DFT results

compound & symmetry & functional & remark & formation energy [eV per atom] \\
\hline
Br5 Ca4 Sb1 & C2/m, No. 12 & SevenNet-l3i5 (machine-learned potential) & - & -1.85 \\
Fe8Co & I4/mmm & r2SCAN & - & -0.06 \\
Ag1 Zn5 & P$\bar{6}$2m, No. 189 & RPA@r²SCAN & - & -0.06 \\
Ba2 Br2 Fe2 O1 Se2 & I4/mmm, No. 139 & PBEsol & - & -1.24 \\
Mn1 O6 Pb2 W1 & Fm$\bar{3}$m, No. 225 & LAK & doubtful: it includes the strain energy of another functional's geometry & -1.99 \\
Al1 O5 Zr2 & Cmcm, No. 63 & MACE-MPA-0 (machine-learned potential) & - & -3.21 \\
Al6 Cu3 Mo1 & P3m1, No. 156 & mBEEF & doubtful: it includes the strain energy of another functional's geometry & -0.18 \\
Mo1 Nb2 O8 & Cmm2, No. 35 & HSE06 & - & -2.48 \\
Ag5 O4 P1 Se1 & P4/nmm, No. 129 & MACE-MPA-0 (machine-learned potential) & - & -0.95 \\
C1 N2 O2 Y2 & P$\bar{3}$m1, No. 164 & RPA@r²SCAN & doubtful: it includes the strain energy of another functional's geometry & -2.36 \\
413 MAX phase Ti$_4$AlN$_3$ & - & PBEsol & - & -1.62 \\
NaAl2TaO6 & R-3 & HSE06 & - & -2.82 \\
Co4 Fe3 Ge1 & P4/mmm, No. 123 & TM & doubtful: it includes the strain energy of another functional's geometry & -0.20 \\
C1 Hf4 O1 & Imma, No. 74 & LDA & doubtful: it includes the strain energy of another functional's geometry & -1.30 \\
Cs1 F6 Rb2 Y1 & Fm$\bar{3}$m, No. 225 & r2SCAN & - & -3.49 \\
Mg1 Ni1 Pd1 Sc1 & F$\bar{4}$3m, No. 216 & LDA & - & -0.59 \\
Ge2 Sn1 Te3 & P2$_1$/m, No. 11 & MACE-MPA-0 (machine-learned potential) & doubtful: it includes the strain energy of another functional's geometry & -0.11 \\
Ba4 Cu1 O5 & I4/m, No. 87 & MACE-MPA-0 (machine-learned potential) & - & -2.04 \\
Cu6 In1 Pt1 & P$\bar{6}$m2, No. 187 & PBEsol & - & -0.06 \\
Ge1 Pd2 & P6$_3$/mmc, No. 194 & RPA@r²SCAN & - & -0.40 \\
Cu1 O4 Pt1 & I4$_1$md, No. 109 & SCAN+rVV10 & doubtful: it includes the strain energy of another functional's geometry & -0.63 \\
C5 Fe1 O5 & C2/c, No. 15 & r2SCAN & doubtful: it includes the strain energy of another functional's geometry & -0.71 \\
As2 K1 Sn2 & R$\bar{3}$m, No. 166 & LDA & doubtful: it includes the strain energy of another functional's geometry & -0.33 \\
Ag9 Cu1 & Pmmm, No. 47 & PBEsol & - & 0.03 \\